Calculated properties

1. NbV2O6 (Pmn21, #31): r²SCAN theoretical density 5.07 g/cm^3, decomposition energy ΔE_d (compound minus competing phases) 4 meV atom⁻¹, cohesive energy (E_coh) 6.40 eV per atom, DOS(E_F) 0.15 per eV per atom
2. Ac3InN (Pm-3m, #221), (310) surface plane: r²SCAN (remark: perhaps lowered by a distortion) surface energy σ 0.82 J/m²
3. ZnSc5Nb6O24 (P1): r²SCAN average volume per atom 11.7 Å3/atom
4. Ba2CdSbP (Cmc21, #36): r²SCAN+rVV10 theoretical density 5.27 g/cm^3, decomposition energy ΔE_d (compound minus competing phases) 22 meV atom⁻¹, cohesive energy (E_coh) 3.48 eV per atom
5. Rh2GeSb (Pmc21, #26): r²SCAN theoretical density 9.74 g/cm^3, decomposition energy ΔE_d (compound minus competing phases) 15 meV atom⁻¹, cohesive energy (E_coh) 4.86 eV per atom, DOS(E_F) 0.15 per eV per atom
6. Re7OsAl8Si8 (I4mm): r²SCAN average volume per atom 13.4 Å3/atom
7. Ca2ErTaO6 (P21/c, #14): r²SCAN (remark: 4f moments left out) total magnetic moment per atom 0.00 μB/atom
8. MgAl2TiO6 (R3, #146): r²SCAN+U shear modulus of elasticity 126 GPa, elastic modulus (E) 317 GPa
9. CaHfTa2O8 (C2/c, #15): HSE formation energy from the elements -3.24 eV per atom
10. Na23Sb7S31 (C2, #5): r²SCAN total magnetic moment per atom 0.00 μB/atom
11. L10 FePd: r²SCAN average volume per atom 13.7 Å3/atom
12. ZrW2B3 (Cmcm, #63), (131) surface plane: r²SCAN surface energy σ 2.91 J/m²
13. CoTa3S6 (P6322, #182), (0001) surface plane: r²SCAN work function Φ 4.52 eV
14. BaHfW2O6 (Amm2): G0W0@r²SCAN (with r²SCAN's spin-orbit coupling added) smallest direct bandgap in single-shot GW (G₀W₀) with spin–orbit effects 2.09 eV, calculated offset of the smallest direct gap above the band gap in G0W0 with SOC 0.00 eV
15. HfSnO4 (P2/c, #13), (010) surface plane: r²SCAN surface energy σ 1.47 J/m²
16. ScV7O19 (P63mc, #186): DD-r²SCANH smallest vertical gap relative to the band gap E_g, both from DD-r2SCANH 0.00 eV
17. LaY8Al15N24 (P1, #1), spin polarisation off: r²SCANh average volume per atom 12.7 Å3/atom
18. MgWO4 (C2/m, #12): r²SCAN formation energy from the elements -2.62 eV per atom; vs measured: MgWO4 (P2/c): formation enthalpy -345.2 kcal/mol, or -2.495 eV/atom (298 K)
19. PtRuP8F24 (Cmm2, #35), (221) surface plane: r²SCAN+rVV10 surface energy σ 0.09 J/m²
20. Zr9Pd8N6 (R32, #155), (0001) surface plane, slab: large: learned potential, on a structure that it relaxed and DFT didn't MLIP adsorption energy of H (MLIP-relaxed structure, no DFT relaxation) -0.17 eV, MLIP adsorption energy of OH at the MLIP-relaxed geometry, without DFT relaxation 0.85 eV, adsorption energy difference (H minus OH) from a machine-learning interatomic potential at its own optimized geometry without DFT reoptimization -1.02 eV
21. CaPd2Ga2 (I4/mmm): r²SCAN bulk modulus B 88 GPa
22. ScTiSi (P4/nmm): r²SCAN shear modulus of elasticity 60 GPa, elastic modulus (E) 151 GPa
23. ZrNbFe3Rh (R3m, #160), (11-20) surface plane: r²SCAN surface energy σ 2.43 J/m²
24. SrAuO2 (C2/m, #12), H interstitial: derived from the study of a defect (r²SCAN, against HSE06's band edges), and from the study of self-trapping (r²SCAN, with the carrier's self-interaction removed) reaction energy for replacement of a hole by a proton -0.67 eV
25. FeSb2Se4 (C2/m, #12): r²SCAN+rVV10 formation energy from the elements -0.28 eV per atom
26. SrMg2Ir (Cmcm): r²SCAN theoretical density 5.64 g/cm^3, decomposition energy ΔE_d (compound minus competing phases) -17 meV atom⁻¹, cohesive energy (E_coh) 3.41 eV per atom, DOS(E_F) 0.48 per eV per atom
27. BiAs3O6 (P-1, #2): HSE calculated smallest valence-to-conduction band separation at the same k-point 4.10 eV, calculated SOC-corrected band gap 3.30 eV, theoretical density 4.55 g/cm^3, decomposition energy ΔE_d (compound minus competing phases) 52 meV atom⁻¹
28. Sc12AlSe16 (P2/m, #10): r²SCAN bulk modulus B 59 GPa
29. stannite-type Cu2MgSnS4: DD-RSH-CAM with spin-orbit coupling calculated DD-RSH-CAM E_g(min. direct) − E_g(fundamental) 0.00 eV
30. ZnH(OH) (P21): r²SCAN+rVV10 average volume per atom 11.1 Å3/atom
31. AlZrF7 (P21/c): r²SCAN theoretical density 4.00 g/cm^3, decomposition energy ΔE_d (compound minus competing phases) 7 meV atom⁻¹, cohesive energy (E_coh) 5.67 eV per atom
32. Sc2TiFe5Co (P-3m1, #164): r²SCAN formation energy from the elements -0.23 eV per atom